DFT results

Within PBEsol, m-phase ZrO₂ (P21/c) containing aluminum at 12.5% and niobium at 12.5% of all cations (stress-free, one quasi-random Zr24Al4Nb4O64 cell) (remark: not checked against measurements) is found to have an energy relative to the polar o-phase (Pca2_1) of -56.0 meV per formula unit.
tetragonal (P42/nmc) Hf₀.₅Zr₀.₅O₂ doped with Ge on 3.12% of the cation sites, plus uncompensated vacancies on 1.56% of the O sites (stress-free, one quasi-random Zr16Hf15GeO63 cell) was studied in PBEsol (remark: the same calculation in r2SCAN+rVV10 missed its lab check; the tetragonal cell is distorted, and is tetragonal only on average), where its energy relative to the polar o-phase (Pca2_1) equals 26.3 meV per formula unit.
Yb-doped antipolar orthorhombic Pbca HfO₂ with 12.5% Yb on the cation sites and 3.12% charge-compensating O vacancies on the O sites (stress-free, one quasi-random Hf28Yb4O62 cell) was studied in PBEsol (remark: not checked against measurements), where its energy relative to the polar o-phase (Pca2_1) equals -3.6 meV per formula unit.
Within r²SCAN, non-polar orthorhombic (Pbcn) HfO2 with Y on 6.25% of the cation sites and F on 3.12% of the anion sites (stress-free, one quasi-random Hf30Y2O62F2 cell) (remark: not checked against measurements) is found to have an energy relative to the polar o-phase (Pca2_1) of 34.7 meV per formula unit.
Within r2SCAN+rVV10, scandium-doped tetragonal HfO₂ (P42/nmc), 6.25% of cation sites, with O vacancies on 1.56% (compensating) plus 3.12% (uncompensated) of O sites (stress-free, one quasi-random Hf30Sc2O61 cell) (remark: this method missed its lab check; the tetragonal cell is distorted, and is tetragonal only on average) is found to have an energy relative to the polar o-phase (Pca2_1) of 36.6 meV per formula unit.
(Al, Ta)-codoped t-Hf₀.₅Zr₀.₅O₂ (P42/nmc) with dopants on 12.5% and 12.5% of cation sites, respectively (stress-free, one quasi-random Hf12Zr12Al4Ta4O64 cell) was studied in r2SCAN+rVV10 (remark: this method missed its lab check; the tetragonal cell is distorted, and is tetragonal only on average), where its energy relative to the polar o-phase (Pca2_1) equals -7.0 meV per formula unit.
the tetragonal P42/nmc phase of ZrO₂ in which yttrium replaces 6.25% of the cations, filling consecutive cation planes normal to the polar phase's b axis one at a time, and 1.56% of the oxygen atoms are removed for charge balance (stress-free, Zr30Y2O63 cell) was studied in LDA (remark: the same calculation in r2SCAN+rVV10 missed its lab check), where its energy relative to the polar o-phase (Pca2_1) equals -16.4 meV per formula unit.
Ba-doped monoclinic Hf₀.₅Zr₀.₅O₂ (P21/c) with Ba on 6.25% of cation sites and charge-compensating vacancies on 3.12% of O sites (stress-free, one quasi-random Hf15Zr15Ba2O62 cell) was studied in PBEsol (remark: not checked against measurements), where its energy relative to the polar o-phase (Pca2_1) equals -27.3 meV per formula unit.
ZrO₂ in the monoclinic P21/c phase with cation-site fractions of 3.12% La and 3.12% Gd and a compensating O-site vacancy fraction of 1.56% (stress-free, one quasi-random Zr30LaGdO63 cell) was studied in PBEsol (remark: not checked against measurements), where its energy relative to the polar o-phase (Pca2_1) equals -33.0 meV per formula unit.
Within r2SCAN+rVV10, P42/nmc-phase Hf₀.₅Zr₀.₅O₂ whose cation sites are 12.5% Nb and whose anion sites are 6.25% N (stress-free, one quasi-random Hf14Zr14Nb4O60N4 cell) (remark: this method missed its lab check) is found to have an energy relative to the polar o-phase (Pca2_1) of 43.8 meV per formula unit.
ZrO₂ in the monoclinic P21/c phase with cation-site fractions of 3.12% Gd and 3.12% Sc and a compensating O-site vacancy fraction of 1.56% (stress-free, one quasi-random Zr30GdScO63 cell) was studied in PBEsol (remark: not checked against measurements), where its energy relative to the polar o-phase (Pca2_1) equals -46.8 meV per formula unit.
tetragonal P42/nmc HfO₂ with Ce substituting 6.25% of the cations (stress-free, one quasi-random Hf30Ce2O64 cell) was studied in HSE06 on r2SCAN+rVV10 geometries (remark: the same calculation in r2SCAN+rVV10 missed its lab check), where its energy relative to the polar o-phase (Pca2_1) equals 64.2 meV per formula unit.
Within PBEsol, m-phase HfO₂ (P21/c) containing gadolinium at 6.25% and niobium at 6.25% of all cations (stress-free, one quasi-random Hf28Gd2Nb2O64 cell) (remark: not checked against measurements) is found to have an energy relative to the polar o-phase (Pca2_1) of -50.3 meV per formula unit.
Ca-doped antipolar orthorhombic Pbca HfO₂ with 3.12% Ca on the cation sites and 1.56% charge-compensating O vacancies on the O sites (stress-free, one quasi-random Hf31CaO63 cell) was studied in PBEsol (remark: not checked against measurements), where its energy relative to the polar o-phase (Pca2_1) equals -14.8 meV per formula unit.
Within PBEsol, HfO₂ in the tetragonal P42/nmc structure with Gd replacing 6.25% of the cations, charge-balanced by vacancies on 1.56% of the O sites (stress-free, one quasi-random Hf30Gd2O63 cell) (remark: the same calculation in r2SCAN+rVV10 missed its lab check) is found to have an energy relative to the polar o-phase (Pca2_1) of 36.6 meV per formula unit.
Co-doped antipolar orthorhombic Pbca Hf₀.₅Zr₀.₅O₂ with 9.38% Co on the cation sites and 4.69% charge-compensating O vacancies on the O sites (stress-free, one quasi-random Zr15Hf14Co3O61 cell) was studied in HSE06 on r2SCAN+rVV10 geometries (remark: not checked against measurements), where its energy relative to the polar o-phase (Pca2_1) equals -10.8 meV per formula unit.
Within r²SCAN, Dy-doped monoclinic HfO₂ (P21/c) with Dy on 18.8% of cation sites and charge-compensating vacancies on 4.69% of O sites (stress-free, one quasi-random Hf26Dy6O61 cell) (remark: not checked against measurements; the polar phase is strongly distorted) is found to have an energy relative to the polar o-phase (Pca2_1) of -17.1 meV per formula unit.
Within HSE06 on r2SCAN+rVV10 geometries, monoclinic (P21/c) ZrO2 with Bi on 6.25% of the cation sites and compensating vacancies on 1.56% of the O sites (stress-free, one quasi-random Zr30Bi2O63 cell) (remark: not checked against measurements) is found to have an energy relative to the polar o-phase (Pca2_1) of -41.1 meV per formula unit.
Within r²SCAN, tetragonal (P42/nmc) ZrO2 with Al on 6.25% of the cation sites and F on 3.12% of the anion sites (stress-free, one quasi-random Zr30Al2O62F2 cell) (remark: the same calculation in r2SCAN+rVV10 missed its lab check) is found to have an energy relative to the polar o-phase (Pca2_1) of 5.2 meV per formula unit.
Within LDA, antipolar orthorhombic (Pbca) HfO2 with Al on 12.5% of the cation sites and compensating vacancies on 3.12% of the O sites, with the dopants clustered on neighbouring sites (stress-free, Hf28Al4O62 cell) (remark: not checked against measurements) is found to have an energy relative to the polar o-phase (Pca2_1) of -19.3 meV per formula unit.
Hf₀.₅Zr₀.₅O₂ in the tetragonal P42/nmc structure with Y replacing 6.25% of the cations, charge-balanced by vacancies on 1.56% of the O sites (stress-free, one quasi-random Hf15Zr15Y2O63 cell) was studied in PBEsol (remark: the same calculation in r2SCAN+rVV10 missed its lab check), where its energy relative to the polar o-phase (Pca2_1) equals 18.1 meV per formula unit.
(Ga, F)-codoped ZrO₂ in the antipolar Pbca structure (3.12% cation and 1.56% anion substitution, respectively) (stress-free, one quasi-random Zr31GaO63F cell) was studied in PBEsol (remark: not checked against measurements), where its energy relative to the polar o-phase (Pca2_1) equals -6.0 meV per formula unit.
Within LDA, monoclinic (P21/c) HfO₂ with Sc on 6.25% of cation sites and F on 3.12% of anion sites (stress-free, one quasi-random Hf30Sc2O62F2 cell) (remark: not checked against measurements) is found to have an energy relative to the polar o-phase (Pca2_1) of -48.5 meV per formula unit.
Within LDA, Yb-doped monoclinic Hf₀.₅Zr₀.₅O₂ (P21/c) with Yb on 18.8% of cation sites and charge-compensating vacancies on 4.69% of O sites (stress-free, one quasi-random Hf13Zr13Yb6O61 cell) (remark: not checked against measurements; the polar phase is strongly distorted; the monoclinic phase is strongly distorted) is found to have an energy relative to the polar o-phase (Pca2_1) of -9.6 meV per formula unit.
Lu-doped antipolar orthorhombic Pbca HfO₂ with 18.8% Lu on the cation sites and 4.69% charge-compensating O vacancies on the O sites (stress-free, one quasi-random Hf26Lu6O61 cell) was studied in PBEsol (remark: not checked against measurements; the polar phase is strongly distorted; a more distorted form of the stress-free polar phase is lower), where its energy relative to the polar o-phase (Pca2_1) equals -23.6 meV per formula unit.
Hf₀.₅Zr₀.₅O₂ in the monoclinic P21/c phase with cation-site fractions of 6.25% La and 3.12% Ti and a compensating O-site vacancy fraction of 1.56% (stress-free, one quasi-random Zr15Hf14La2TiO63 cell) was studied in LDA (remark: not checked against measurements), where its energy relative to the polar o-phase (Pca2_1) equals -19.3 meV per formula unit.
Within PBEsol, ZrO₂ in the monoclinic P21/c phase with cation-site fractions of 6.25% Al and 6.25% Sc and a compensating O-site vacancy fraction of 3.12% (stress-free, one quasi-random Zr28Al2Sc2O62 cell) (remark: not checked against measurements; a more distorted form of the stress-free polar phase is lower) is found to have an energy relative to the polar o-phase (Pca2_1) of -53.3 meV per formula unit.
Within PBEsol, Y-doped antipolar orthorhombic Pbca Hf₀.₅Zr₀.₅O₂ with 18.8% Y on the cation sites and 4.69% charge-compensating O vacancies on the O sites (stress-free, one quasi-random Hf13Zr13Y6O61 cell) (remark: not checked against measurements; the polar phase is strongly distorted; a more distorted form of the stress-free polar phase is lower; the antipolar phase is strongly distorted; a more distorted form of the stress-free antipolar phase is lower) is found to have an energy relative to the polar o-phase (Pca2_1) of -21.1 meV per formula unit.
Within PBEsol, P42/nmc-phase Hf₀.₅Zr₀.₅O₂ with 6.25% Y and 6.25% Sc cation substitution, compensated by vacancies on 3.12% of the O sites (stress-free, one quasi-random Hf14Zr14Y2Sc2O62 cell) (remark: the same calculation in r2SCAN+rVV10 missed its lab check; the polar phase is strongly distorted) is found to have an energy relative to the polar o-phase (Pca2_1) of -3.8 meV per formula unit.
Within LDA, m-phase ZrO₂ (P21/c) containing gallium at 12.5% and tantalum at 12.5% of all cations (stress-free, one quasi-random Zr24Ga4Ta4O64 cell) (remark: not checked against measurements) is found to have an energy relative to the polar o-phase (Pca2_1) of -42.6 meV per formula unit.
monoclinic (P21/c) HfO2 with Ce on 6.25% of the cation sites, with the dopants filling adjacent cation planes in turn, normal to the polar phase's c axis (stress-free, Hf30Ce2O64 cell) was studied in HSE06 on r2SCAN+rVV10 geometries (remark: not checked against measurements), where its energy relative to the polar o-phase (Pca2_1) equals -53.9 meV per formula unit.
monoclinic (P21/c) ZrO2 with Y on 12.5% of the cation sites and compensating vacancies on 3.12% of the O sites, with the dopants filling adjacent cation planes in turn, normal to the polar phase's a axis (stress-free, Zr28Y4O62 cell) was studied in r2SCAN+rVV10 (remark: not checked against measurements; the polar phase is strongly distorted), where its energy relative to the polar o-phase (Pca2_1) equals -11.0 meV per formula unit.